First-principles data

1. LaCoPoO6 (space group P312): HISS computed energy gap 3.18 eV
2. Pt2CuZn (11-20) surface (space group R-3m, No. 166), slab thickness = 5.5 Å: GGA-PBEsol computed energy gap 0.00 eV